DFT results

Within r2SCAN ΔSCF on r2SCAN+rVV10 geometries, an O atom (in C2H3O; bonded to C, and to Hf of the surface) of reacted acetic acid (split into C2H3O (on Hf and O) and OH (on Hf)) on bare monoclinic HfO2(001) (coverage 0.95 per nm²) (remark: its lab check passed, but had no case like this; the surface is metastable, as it has a lower form; other products may be lower) is found to have a core-level O 1s binding energy (from the vacuum level of the adsorbate-free surface, calibrated to one measured line) of 538.14 eV, a core-level O 1s binding-energy shift (relative to the substrate's own line) of 2.09 eV, an initial-state part of the O 1s shift (relative to the substrate's own line) of 1.06 eV and a final-state (screening) part of the O 1s shift (relative to the substrate's own line) of 1.03 eV.
Ge on As's site in CuAu-ordered GaAlAs2 [P-4m2] (an ordered alloy) was studied in DD-RSH-CAM, where its distance from the Ge atom to its nearest neighbour, Al (charge 0) equals 2.43 Å and its displacement of the Ge atom from the lattice site (charge 0) equals 0.07 Å.
Within BEEF-vdW on rescaled rev-vdW-DF2 geometries, a substitutional In impurity at a lattice site 1.2 Å beneath the (110) surface of Cu (remark: the same calculation in rev-vdW-DF2 missed its lab check on pure metals) is found to have a substitution energy (In taken from gaseous InH3 minus 3/2 H2, Cu returned to solid Cu) of -2.04 eV and a segregation energy (from the like site 3.7 Å deep, negative if this site is favored) of -0.40 eV.
Within r2SCAN+rVV10, polar orthorhombic (Pca21) Hf0.5Zr0.5O2 with Al on 12.5% of the cation sites and compensating vacancies on 3.12% of the O sites ((111) film at 0% biaxial strain, one quasi-random Hf14Zr14Al4O62 cell) (remark: not checked against measurements; the polar phase is strongly distorted; a more distorted form of the stress-free polar phase is lower) is found to have a mean optical permittivity of 4.68.
Within HSE06 + Boltzmann transport with a constant mean free path, fully lithiated graphite (LiC₆) (relaxed using the r2SCAN functional) (remark: not checked against measurements) is found to have a transverse orbital magnetoresistance Δρ/ρ (averaged over three axes, with field times mean free path at 100 T nm) of 0.50 %, a transverse orbital magnetoresistance Δρ/ρ (averaged over three axes, with field times mean free path at 1000 T nm) of 15 %, a longitudinal orbital magnetoresistance Δρ/ρ (averaged over three axes, with field times mean free path at 100 T nm) of 0.12 % and a longitudinal orbital magnetoresistance Δρ/ρ (averaged over three axes, with field times mean free path at 1000 T nm) of 4.9 %.
Within LAK on r2SCAN geometries, an O atom (neighbours Zn at 1.91 Å (which has 3 O), Zn at 1.92 Å (5 O), Zn at 1.96 Å (5 O), Zn at 2.36 Å (4 O); 2.6 Å from the defect) at interstitial H (charge 0; as H on metal; nearest metals Zn at 1.7 Å, Zn at 1.8 Å, Zn at 2.1 Å, Zn at 3.5 Å and Ga at 3.5 Å) in amorphous In-Ga-Zn-O (In:Ga:Zn = 2:1:3) (remark: a learned potential made the glass; the structure isn't a minimum in HSE06; this form is never the stable one in HSE06) is found to have a net s spin on the atom (in its PAW sphere) of 0.003 electrons and a net p spin on the atom (in its PAW sphere) of 0.108 electrons.
Within r2SCAN+rVV10, polar orthorhombic (Pca21) ZrO2 with Sc on 6.25% of the cation sites and compensating vacancies on 1.56% of the O sites ((111) film at +1% biaxial strain, one quasi-random Zr30Sc2O63 cell) is found to have a mean Bader charge of Sc of 2.12 e, a mean Bader charge of Zr of 2.69 e and a mean Bader charge of O of -1.35 e.
Within r2SCAN+rVV10 with PBEsol's Born charges and ε∞, perovskite CaTiO3 with 1 Nb for Ti and 1 N for O in 8 formula units (lowest arrangement found, stress-free, space group P1, pseudocubic axes a ≤ b ≤ c, single domain at 0 K and fixed strain) (remark: this method missed its lab check; functionals disagree on how polar it is; the cell is polar, so this may be a frozen ferroelectric's response; r2SCAN+rVV10 overestimates undoped CaTiO3's permittivity) is found to have a permittivity between fields of ±1 MV/cm (along a) of 146, a polarization induced by 1 MV/cm (along a, in the stiffer sense) of 9.32 μC/cm², an energy density stored at 1 MV/cm (along a, in the stiffer sense) of 4.10 J/cm³, a polarization induced by 1 MV/cm (along a, in the softer sense) of 16.33 μC/cm² and an energy density stored at 1 MV/cm (along a, in the softer sense) of 7.78 J/cm³.
Within scalar-relativistic CCSD(T), a neutral Na atom interacting with a neutral Kr atom in vacuum (pair energy minus the sum of the isolated-atom energies, lowest state found) (remark: not checked against measurements) is found to have an interaction energy (1.1 Å apart) of 53.69 eV, an interaction energy (1.2 Å apart) of 38.72 eV, an interaction energy (1.3 Å apart) of 28.02 eV, an interaction energy (1.4 Å apart) of 20.12 eV, an interaction energy (1.5 Å apart) of 14.29 eV and an interaction energy (1.6 Å apart) of 10.07 eV.
An N atom (bonded to H and 2 C) of gaseous N,N'-diisopropylformamidine (HiPr-fmd) (isolated molecule) was studied in RPBE ΔSCF on r2SCAN+rVV10 geometries, where its core-level N 1s binding energy (from the vacuum level, calibrated to one measured line) equals 404.90 eV and its core-level N 1s binding-energy shift (relative to N bonded to 3 H in gaseous NH3) equals -0.62 eV.
A surface Al atom (bonded to 5 O; 2.2 Å below the surface's top heavy atom) of bare amorphous Al₂O₃ substrate was studied in HSE06 ΔSCF on r2SCAN+rVV10 geometries (remark: one small patch, and a learned potential made the glass), where its core-level Al 2p3/2 binding-energy shift (relative to the substrate's own line) equals 0.38 eV.
An O atom (bonded to 3 Ga; to 4 Ga without the defect; 2.45 Å from the defect) at interstitial H (charge -1; as H on metal; nearest metals Ga at 1.6 Å, Ga at 1.7 Å, Ga at 2.5 Å, Ga at 2.6 Å and Ga at 3.2 Å) in amorphous Ga₂O₃ (a-Ga₂O₃) was studied in LAK on r2SCAN geometries (remark: such values missed their lab check; a learned potential made the glass; usually not the lowest form at this charge), where its quadrupole coupling C_Q of ¹⁷O equals 4.30 MHz.
the gas-phase dissociation XeF4 → XeF3 + F was studied in PBE0-D3(BJ)//ωB97X-D3(BJ) (remark: not checked against measurements), where its bond dissociation energy at 0 K equals 2.16 eV.
O on N's site in a stack of monoclinic HfO2(001) between TaN(001) electrodes (4.3 Å inside the electrode from interface 1, at a site bonded to 6 Ta, 7.5×10¹³ per cm²) was studied in HSE (remark: one site in one model; includes a wider rearrangement of the stack; not checked against measurements), where its formation energy at the electrode's Fermi level (against O2 molecules and N2 molecules) equals -1.08 eV.
Within GGA-PBEsol, wurtzite AlN alloyed with Mg and Ti at 16.7% and 16.7% of the cation sites, respectively ((0001)-oriented film at -3% biaxial strain, single Al₃₂Mg₈Ti₈N₄₈ special quasirandom structure, monodomain) (remark: the same calculation in r2SCAN+rVV10 missed its lab check) is found to have a piezoelectric constant d33,f of a clamped film (along its normal) of 3.56 pm/V.
the gas-phase dissociative electron attachment e⁻ + LaFCl2 → LaCl2⁻ + F was studied in r2SCAN-D4//ωB97X-D3(BJ) (remark: not checked against measurements), where its thermochemical threshold energy at 0 K equals 5.54 eV.
Within HSE06 on r2SCAN geometries, an O atom (bonded to 3 In and 1 Zn; 2.84 Å from the defect) at an O vacancy holding two H (charge +2; as one H on metal and a hydroxyl; the missing O was bonded to 4 In; nearest metals In at 2.1 Å, In at 2.2 Å, In at 2.7 Å, In at 3.1 Å and In at 3.5 Å) in amorphous In-Zn-O with In:Zn = 2:1 (remark: such values missed their lab check; a learned potential made the glass; the sign means little, as η is near 1) is found to have a quadrupole coupling C_Q of ¹⁷O of 3.53 MHz.
Within r²SCAN, a Zn atom (bonded to 4 O; 2.97 Å from the defect) at an O vacancy holding two H (charge +2; as one H on metal and a hydroxyl; the missing O was bonded to 2 In and 1 Ga; nearest metals Ga at 1.8 Å, In at 2.3 Å, In at 2.4 Å, Ga at 3.2 Å and In at 3.4 Å) in InGaZnO₄ (amorphous, low density, 5.24 g/cm³) (remark: such values missed their lab check; a learned potential made the glass) is found to have a quadrupole coupling C_Q of ⁶⁷Zn of 19.6 MHz and a field-gradient asymmetry η of 0.63.
Within scalar-relativistic r2SCAN, a neutral Cr atom interacting with a neutral Os atom in vacuum (vs. E_cm, classical scattering on the repulsive part of V(r), lowest state found) (remark: not checked against measurements) is found to have a momentum-transfer cross section (at 100 eV) of 3.90 Å², a momentum-transfer cross section (at 300 eV) of 2.61 Å², a momentum-transfer cross section (at 1000 eV) of 1.53 Å² and a momentum-transfer cross section (at 3000 eV) of 0.844 Å².
a neutral Zn atom interacting with a neutral Lu atom in vacuum (for the lowest-energy unrestricted determinant found) was studied in scalar-relativistic CCSD(T) (remark: less sure, as one determinant describes the pair poorly; unlike r2SCAN's), where its net number of unpaired spins (2 Å apart) equals 1.
Within RPBE//r2SCAN+rVV10, the reaction Hf* + 4 F* + PMe3(g) → Hf vacancy + HfF4(PMe3)(g) at a top Hf atom (originally bonded to 6 F) on non-crystalline HfF₄ (in-plane supercell area: 1.39 nm2) (remark: not checked against measurements; one site of one small amorphous model) is found to have an overall reaction energy per atom removed of 0.14 eV.
gaseous pyrazole was studied in binary-encounter-Bethe (BEB) theory on Hartree-Fock orbitals with an ωB97M-V threshold, where its peak total electron-impact ionization cross section equals 9.79 Å².
tetragonal WSi2 [I4/mmm] ((001) top surface, current along [100], single crystal with fully diffuse surfaces) was studied in r2SCAN + a Boltzmann size-effect model (remark: not checked against measurements; its bulk resistivity comes from a calculation that missed its lab check), where its thin-film resistivity at 295 K (5 nm thick) equals 23.3 μΩ cm, its thin-film resistivity at 295 K (10 nm thick) equals 18.9 μΩ cm and its thin-film resistivity at 295 K (20 nm thick) equals 16.4 μΩ cm.
a neutral V atom interacting with a neutral Cu atom in vacuum (for the lowest-energy unrestricted determinant found) was studied in scalar-relativistic r2SCAN, where its expectation value of S² (0.2 Å apart) equals 6.00, its expectation value of S² (0.25 Å apart) equals 6.01, its expectation value of S² (0.3 Å apart) equals 6.01, its expectation value of S² (0.35 Å apart) equals 2.01, its expectation value of S² (0.4 Å apart) equals 2.01 and its expectation value of S² (0.45 Å apart) equals 0.00.